H abstraction from H2O2* by Me-amd* yielding OOH* and HMe-amd* on the (111) surface of copper, HMe-amd: N,N'-dimethylacetamidine, Me-amd: N,N'-dimethylacetamidinate / r2SCAN+rVV10//rev-vdW-DF2 (remark: the same calculation in rev-vdW-DF2 missed its lab check; a lower minimum lies just before the saddle; the top lies below the separated reactants or products) / ΔE‡ from the separately adsorbed reactants: -0.13 eV
O-deficient site (V_O) with 2 H added, close to the a-Al2O3/a-InGaZnO4 interface, a-Al2O3 side of interface 1, d = 1.2 Å / HSE06 hybrid DFT (remark: one site in one model; includes a wider rearrangement of the stack; a lower structure may be missing; the passivant doesn't stay bonded at the defect; an unsure charge correction; not checked against measurements) / E_bind (>0 if bound) with respect to 2 separate H_i at 5.2 Å inside a-Al2O3, EF at the a-InGaZnO4 valence-band maximum: -0.44 eV / binding energy of 2 H atoms relative to separate interstitials 5.2 Å into amorphous Al2O3 (positive if bound), Fermi level in the middle of the amorphous InGaZnO4 band gap: -0.44 eV
CH3C(CH2)OH* → CH3C(CH)OH* + H* on Ru(10-11) / RPBE//rev-vdW-DF2 / barrier height from the adsorbed reactant to the transition state: 0.36 eV / Ea,app (from the gas-phase reactant): -0.14 eV
Si2N2O in Cmc21, N on O's site, charge 0, spin 1/2, about Cs symmetry, nucleus: N with 3 Si at 1.72 to 1.73 Å, 2.76 Å from the atom with the most spin, mean of 2 alike / DD-PBE0 on HSE06 geometries / isotropic part of the nitrogen-14 hyperfine tensor: 1.75 MHz / ¹⁴N dipolar HFCC A_dip (A∥ = A_iso + 2A_dip): 1.62 MHz / ¹⁴N nuclear quadrupole coupling constant: -2.10 MHz / Voronoi spin population of the atom: 0.025 electrons
bare TiN(100) surface, reaction Mo(NMe2)4 → C8H23MoN4* + H* (by C-H scission, on the surface's metal atoms; Mo(NMe2)4 = tetrakis(dimethylamido)molybdenum), in-plane cell area 1.16 nm², pressure of the gas 10 Pa / transition-state theory on optB88-vdW//r2SCAN+rVV10 (remark: r2SCAN+rVV10 missed its lab check on sticking probabilities; assumes that the H is carried off; crowded by its periodic images; other bonds change too; the path was followed in a higher electronic state) / log10 of the site-normalised net rate (s⁻¹) at 150 °C, parallel reactions not considered: 4.2 / log10 of the site-normalised net rate (s⁻¹) at 250 °C, parallel reactions not considered: 4.1 / log10 of the site-normalised net rate (s⁻¹) at 350 °C, parallel reactions not considered: 4.1 / log10 of the site-normalised net rate (s⁻¹) at 450 °C, parallel reactions not considered: 4.1
amorphous InGaZnO4 cooled from the melt at 270 K/ps, O atom (bonded to 1 In, 1 Ga and 1 Zn at 1.83 to 2.16 Å), undefected host, quenched structure no. 4 / r2SCAN with semicore states (remark: such values missed their lab check; a learned potential made the glass; the sign means little, as η is near 1) / nuclear quadrupole coupling constant C_Q of ¹⁷O: -4.61 MHz
wurtzite BeO, beryllium-site chromium, isotropic average, -1 charge state, 5 unpaired spins, electron-phonon scattering not included / r2SCAN + T-matrix and Boltzmann transport (remark: this method missed its lab check on dopants that give free carriers; the defect's scattering is probably a little low; leaves out scattering by the defect's spin or reorientation) / defect concentration for a 10% reduction in lattice thermal conductivity at room temperature: 5.1e+18 per cm³ / defect concentration for a 50% reduction in lattice thermal conductivity at room temperature: 6.6e+19 per cm³
O-site N dopant in amorphous InGaZnO (In/Ga/Zn = 5/1/6), original local environment of the O site: 2 In at 2.03 and 2.09 Å, 2 Zn at 2.05 and 2.44 Å / HSE06 (relaxed in HSE06) (remark: a learned potential made the glass; not checked against measurements, and a related check on crystals missed; one site in one model) / effective correlation energy U_eff: -0.36 eV